Simulation summary

scalar-relativistic CCSD(T) run on neutral Ne atom interacting with a neutral Au atom in vacuum, lowest-energy state found, zero impact parameter, as a function of c.m. collision energy (remark: not checked against measurements) finished: turning-point distance for a collision energy of 1000 eV = 0.528 Å, turning-point distance for a collision energy of 3000 eV = 0.3611 Å
scalar-relativistic r²SCAN run on neutral Ru atom interacting with a neutral Bi atom in vacuum, lowest-energy state found, zero impact parameter, as a function of c.m. collision energy (remark: not checked against measurements; lacks spin-orbit coupling, which matters here) finished: turning-point distance for a collision energy of 1 eV = 2.021 Å, turning-point distance for a collision energy of 3 eV = 1.931 Å, turning-point distance for a collision energy of 10 eV = 1.764 Å, turning-point distance for a collision energy of 30 eV = 1.547 Å, turning-point distance for a collision energy of 100 eV = 1.270 Å
scalar-relativistic ωB97M-V run on an isolated pair of neutral Nb and Pt atoms, lowest electronic state found, head-on collision, by centre-of-mass energy (remark: not checked against measurements) finished: turning-point distance for a collision energy of 300 eV = 0.956 Å, turning-point distance for a collision energy of 1000 eV = 0.724 Å, turning-point distance for a collision energy of 3000 eV = 0.530 Å
scalar-relativistic LDA run on neutral I atom interacting with a neutral Hf atom in vacuum, lowest-energy state found, zero impact parameter, as a function of c.m. collision energy (remark: not checked against measurements) finished: turning-point distance for a collision energy of 300 eV = 0.994 Å, turning-point distance for a collision energy of 1000 eV = 0.742 Å, turning-point distance for a collision energy of 3000 eV = 0.548 Å
scalar-relativistic LDA run on neutral F atom interacting with a neutral La atom in vacuum, lowest-energy state found, zero impact parameter, as a function of c.m. collision energy (remark: not checked against measurements) finished: turning-point distance for a collision energy of 1000 eV = 0.4899 Å
scalar-relativistic Hartree-Fock run on an isolated pair of neutral O and Ga atoms, lowest electronic state found, head-on collision, by centre-of-mass energy (remark: not checked against measurements) finished: turning-point distance for a collision energy of 1 eV = 1.406 Å, turning-point distance for a collision energy of 3 eV = 1.333 Å, turning-point distance for a collision energy of 10 eV = 1.198 Å, turning-point distance for a collision energy of 30 eV = 1.027 Å, turning-point distance for a collision energy of 100 eV = 0.796 Å, turning-point distance for a collision energy of 300 eV = 0.580 Å
scalar-relativistic MP2 run on neutral Kr atom interacting with a neutral Mo atom in vacuum, lowest-energy state found, zero impact parameter, as a function of c.m. collision energy (remark: not checked against measurements) finished: turning-point distance for a collision energy of 3000 eV = 0.4601 Å
scalar-relativistic Hartree-Fock run on neutral Mo atom interacting with a neutral Sb atom in vacuum, lowest-energy state found, zero impact parameter, as a function of c.m. collision energy (remark: not checked against measurements) finished: turning-point distance for a collision energy of 1 eV = 2.323 Å, turning-point distance for a collision energy of 3 eV = 2.131 Å, turning-point distance for a collision energy of 10 eV = 1.853 Å, turning-point distance for a collision energy of 30 eV = 1.563 Å, turning-point distance for a collision energy of 100 eV = 1.243 Å, turning-point distance for a collision energy of 300 eV = 0.959 Å
scalar-relativistic MP2 run on neutral Ag atom interacting with a neutral Tl atom in vacuum, lowest-energy state found, zero impact parameter, as a function of c.m. collision energy (remark: not checked against measurements) finished: turning-point distance for a collision energy of 300 eV = 1.016 Å
scalar-relativistic PBE0 run on neutral As atom interacting with a neutral Pd atom in vacuum, lowest-energy state found, zero impact parameter, as a function of c.m. collision energy (remark: not checked against measurements) finished: turning-point distance for a collision energy of 1 eV = 1.804 Å, turning-point distance for a collision energy of 3 eV = 1.715 Å, turning-point distance for a collision energy of 10 eV = 1.552 Å, turning-point distance for a collision energy of 30 eV = 1.351 Å, turning-point distance for a collision energy of 100 eV = 1.108 Å, turning-point distance for a collision energy of 300 eV = 0.879 Å
scalar-relativistic PBE0 run on an isolated pair of neutral Pd and La atoms, lowest electronic state found, head-on collision, by centre-of-mass energy (remark: not checked against measurements) finished: turning-point distance for a collision energy of 1 eV = 1.832 Å, turning-point distance for a collision energy of 3 eV = 1.764 Å, turning-point distance for a collision energy of 10 eV = 1.625 Å, turning-point distance for a collision energy of 30 eV = 1.436 Å, turning-point distance for a collision energy of 100 eV = 1.195 Å, turning-point distance for a collision energy of 300 eV = 0.972 Å
scalar-relativistic CCSD(T) run on neutral Si atom interacting with a neutral In atom in vacuum, lowest-energy state found, zero impact parameter, as a function of c.m. collision energy (remark: not checked against measurements) finished: turning-point distance for a collision energy of 1000 eV = 0.544 Å, turning-point distance for a collision energy of 3000 eV = 0.3692 Å
scalar-relativistic PBE0 run on neutral Au atom interacting with a neutral Pb atom in vacuum, lowest-energy state found, zero impact parameter, as a function of c.m. collision energy (remark: not checked against measurements) finished: turning-point distance for a collision energy of 300 eV = 1.066 Å, turning-point distance for a collision energy of 1000 eV = 0.808 Å, turning-point distance for a collision energy of 3000 eV = 0.605 Å
scalar-relativistic r²SCAN run on neutral Mo atom interacting with a neutral Ag atom in vacuum, lowest-energy state found, zero impact parameter, as a function of c.m. collision energy (remark: not checked against measurements) finished: turning-point distance for a collision energy of 1 eV = 2.061 Å, turning-point distance for a collision energy of 3 eV = 1.925 Å, turning-point distance for a collision energy of 10 eV = 1.696 Å, turning-point distance for a collision energy of 30 eV = 1.446 Å, turning-point distance for a collision energy of 100 eV = 1.160 Å, turning-point distance for a collision energy of 300 eV = 0.922 Å
scalar-relativistic ωB97M-V run on neutral V atom interacting with a neutral Ag atom in vacuum, lowest-energy state found, zero impact parameter, as a function of c.m. collision energy (remark: not checked against measurements) finished: turning-point distance for a collision energy of 1 eV = 1.970 Å, turning-point distance for a collision energy of 3 eV = 1.830 Å, turning-point distance for a collision energy of 10 eV = 1.586 Å, turning-point distance for a collision energy of 30 eV = 1.331 Å, turning-point distance for a collision energy of 100 eV = 1.051 Å, turning-point distance for a collision energy of 300 eV = 0.817 Å
scalar-relativistic PBE0 run on neutral H atom interacting with a neutral Os atom in vacuum, lowest-energy state found, zero impact parameter, as a function of c.m. collision energy (remark: not checked against measurements; lacks spin-orbit coupling, which matters here) finished: turning-point distance for a collision energy of 1 eV = 1.142 Å, turning-point distance for a collision energy of 3 eV = 1.074 Å, turning-point distance for a collision energy of 10 eV = 0.934 Å, turning-point distance for a collision energy of 30 eV = 0.754 Å, turning-point distance for a collision energy of 100 eV = 0.545 Å